Calculated properties

According to CHGNet 0.3.0 (machine-learned potential), B3 beryllium monosulfide has a mean atomic volume of 14.5 Å³/atom.
According to PBEsol, trigonal Mg₃Pd₄In₂ in #164 (keeping the Mg₃Pd₄Al₂ lattice) has an average DOS within approximately ±0.2 eV of the Fermi level of 0.337 states/eV per atom.
According to LDA (VWN), orthorhombic MgZr₃ in #25 has a Fermi-surface average of vF of 2.010 10⁵ m/s.
At the MACE-MPA-0 (machine-learned potential) level, tetragonal KBa₂SbO in #123 (remark: without LO-TO splitting) shows a highest Γ-point phonon frequency of 255 cm^-1.
According to r2SCAN+SOC, tetragonal AgAl₂AsSe₂ in #119 has a theoretical lowest direct band-gap energy E_dir of 1.366 eV.
At the r2SCAN level, GaAlBAs3 in P3m1 (-1.5% biaxial strain in the (0001) plane) shows an E_strain of 5.300 meV per atom and a half-trace of the in-plane stress tensor (compression negative) of -2.913 GPa.
According to r2SCAN, monoclinic Au₂AgCuIn₂ in #5 has a ΔHf of -0.09 eV per atom.
At the HSE06+D3 level, As2O3 in R3m shows a theoretical band gap of 4.53 eV. In experiments on As2O3 (monoclinic, P21/c), the band gap is 4.0 eV.
According to B1WC, orthorhombic CsPSO₂ in #71 (remark: doubtful: it includes the strain energy of another functional's geometry) has an energy of mixing ΔE_mix (reference states: CsPS₃ and CsPO₃, both in space group Immm) of 82.45 meV per atom.
At the HSE06 level, cubic RuIr₃ in #221 shows an average DOS within approximately ±0.4 eV of the Fermi level of 0.706 states/eV per atom and a maximum phonon frequency at Γ (simulation cell) of 250.7 cm^-1.
At the r2SCAN level, K3Rh3Te5Se in Cm (remark: doubtful) shows a CBM effective mass of 0.27 m0.
At the r2SCAN+D3(BJ) level, orthorhombic CaYC₄ in #65 (+2% [001] uniaxial strain) shows a mean atomic volume of 14.6 Å³/atom.
According to BEEF-vdW, trigonal Nb₃Se₂Te₄ in #156 (pressure: 2 GPa) has a mean atomic volume of 25.6 Å³/atom.
According to vdW-DF-C09, rhombohedral HgIn₄P₄Se in #160 (remark: doubtful: the gap is so narrow that the bands may be inverted) has a CBM effective mass of 0.03 m0.
According to PBEsol, Na2TiCrS4 in P2/m (on the lattice of Na2TiCrSe4) (remark: without LO-TO splitting) has a highest Γ-point phonon frequency of 295 cm^-1.
According to rev-vdW-DF2, tetragonal ZrTaAg in #129 has an average DOS within approximately ±0.2 eV of the Fermi level of 0.885 states/eV per atom.